Computed values

Calculations on Zn3S2Te [P3m1] with HSE yield a theoretical widest band gap in the vicinity of the Fermi level of 1.264 eV and a theoretical energy gap between occupied and unoccupied states of 1.264 eV.

With MS-B86bl, we obtain for Cd2Zn4SeTe5 [P3m1] a theoretical widest band gap in the vicinity of the Fermi level of 0.575 eV and a theoretical energy gap between occupied and unoccupied states of 0.575 eV.

With HSE06+D3(BJ), we obtain for a neutral Li interstitial in Se [P212121] (32-atom cell) a theoretical widest band gap in the vicinity of the Fermi level of 0.879 eV, a theoretical energy gap between occupied and unoccupied states of 0.879 eV, a net μ_spin per cell of 1 Bohr magnetons and a largest single-site spin moment (m_max) of 0.265 Bohr magnetons. Experimentally, undoped Se (trigonal, P3121) has a band gap of 1.87 eV.

With SCAN0, we obtain for As incorporated on the P sublattice (site 8 of 8) in MnP4 [Cc] (1 of 32 replaced) a theoretical widest band gap in the vicinity of the Fermi level of 2.715 eV and a theoretical energy gap between occupied and unoccupied states of 2.715 eV. Experimentally, undoped MnP4 (monoclinic 8-layer (8L), C2/c) has a band gap of 0.28 eV (single crystal, thermal gap, twice the resistivity activation energy, resistivity vs temperature).

With HSE, we obtain for Ag2O3 [Fdd2] a theoretical widest band gap in the vicinity of the Fermi level of 1.946 eV and a theoretical energy gap between occupied and unoccupied states of 1.946 eV.

Calculations on the neutral Se vacancy (site 1 of 7) in Cd6Zn2SSe7 [P3m1] (periodic cell with 48 atoms) with HSE yield a theoretical widest band gap in the vicinity of the Fermi level of 1.348 eV and a theoretical energy gap between occupied and unoccupied states of 1.348 eV.

Calculations on CsCaSbBr6 [P312] with HSE yield a theoretical widest band gap in the vicinity of the Fermi level of 3.872 eV and a theoretical energy gap between occupied and unoccupied states of 3.872 eV.

Calculations on the neutral Ba vacancy (8-fold site) in Ba6Ni5O15 [R32] (periodic cell with 26 atoms) with HSE yield a theoretical widest band gap in the vicinity of the Fermi level of 1.809 eV, a theoretical energy gap between occupied and unoccupied states of 1.809 eV, a net μ_spin per cell of 2 Bohr magnetons and a largest single-site spin moment (m_max) of 1.314 Bohr magnetons.